With PBEsol, we obtain for diffusion of the O vacancy along the Σ13 (510)[001] symmetric tilt grain boundary in rock-salt MgO (charge state of the defect: 0) (remark: not checked against measurements; not relaxed in its magnetic state) a segregation energy relative to the same defect in bulk MgO (negative = favourable) of -0.65 eV.